DFT results

DFT (r2SCAN) gives Si2N2O (Cmc21) (-0.5% uniaxial strain along [001]) a lowest optical phonon at the zone centre (negative if imaginary) of 187.8 cm⁻¹, a mean lattice thermal conductivity at 300 K of 93.40 W/(m K) and a mean lattice thermal conductivity at 300 K with a single isotope of each element of 95.04 W/(m K).

DFT (PBEsol) gives In2Ga2Sb3As (P3m1) (+3% biaxial strain in the (0001) plane) a lowest optical phonon at the zone centre (negative if imaginary) of 29.66 cm⁻¹.

PET-OMat-S (machine-learned potential) gives Al2AgCu5 (P4/mmm) a lowest optical phonon at the zone centre (negative if imaginary) of 102.3 cm⁻¹.

DFT (PBEsol) gives tetragonal TlInTe2 (I4/mcm) (P = 4.5 GPa) (remark: doubtful: differences from other cells or methods may come from unequal k-meshes, smearings or other settings) a lowest optical phonon at the zone centre (negative if imaginary) of 31.21 cm⁻¹.

PET-OMat-S (machine-learned potential) predicts that Cu5In (C2/m) (+3% biaxial strain in (001), no Poisson relaxation) has a lowest optical phonon at the zone centre (negative if imaginary) of 65.75 cm⁻¹.

DFT (r2SCAN) predicts that NbSbP2O10 (P4mm) (+0.8% biaxial strain in the (001) plane) has a lowest optical phonon at the zone centre (negative if imaginary) of -62.47 cm⁻¹, a mean electronic relative permittivity of 3.722, a long-wavelength refractive index (mean over directions) of 1.929 and a birefringence (extraordinary less ordinary index) of 0.013.

MEAM (force field) predicts that PdCu2 (C2/m) (uniaxial strain ε = -1.2% along [100]) has a lowest optical phonon at the zone centre (negative if imaginary) of 113.0 cm⁻¹.

HISS gives Rb2PBr5 (I4mm) a lowest optical phonon at the zone centre (negative if imaginary) of 28.37 cm⁻¹.

DFT (r2SCAN) predicts that BeLiVO4 (I-4) (+1.5% equibiaxial strain in (100)) has a lowest optical phonon at the zone centre (negative if imaginary) of 223.8 cm⁻¹, a mean electronic relative permittivity of 3.320 and a long-wavelength refractive index (mean over directions) of 1.822.

DFT (r2SCAN) predicts that SrPdSb (P-6m2) (uniaxial strain ε = +2% along [1-100]) has a lowest optical phonon at the zone centre (negative if imaginary) of 89.93 cm⁻¹.

hybrid DFT (HSE06) gives GdScO3 (Pnma) (uniaxial strain ε = +1% along [100]) a lowest optical phonon at the zone centre (negative if imaginary) of 83.78 cm⁻¹.

DFT (PBEsol) gives Sr3Hf3Sb2P4 (P-1) (in the Ba3Hf3Sb2P4 lattice) a lowest optical phonon at the zone centre (negative if imaginary) of 62.71 cm⁻¹.